DFT results

crystal	case	method	remark	result
Bi diffusion within the Σ5 symmetric tilt grain boundary with (210) boundary plane and [001] tilt axis in fcc Cu	-	DFT (PBEsol)	the same calculation in r2SCAN missed its lab check	migration energy of the Bi–vacancy pair on Cu sites along [001] 1.78 eV; migration energy of the Bi–vacancy pair on Cu sites along [1-20] 2.00 eV
diffusion of Bi along the coincidence interface between Cu(111) and Ti-terminated TiN(111)	4:3 surface unit cells, twist angle 30°, in-plane strain in TiN of -2.4% and -2.4%	RPBE	the same calculation in r2SCAN missed its lab check; an idealized interface	migration energy of the Bi–vacancy pair on Cu sites along [-101] 0.63 eV; migration energy of the Bi–vacancy pair on Cu sites along [1-21] 0.63 eV